DFT results

Compound  Space group  System  Theory  Density of states within about 0.4 eV of the Fermi level [states/eV per atom]
Ti5Mo2C7  R-3m  V substituting for Ti (site 1 of 3), 20% V  DFT-LDA  0.345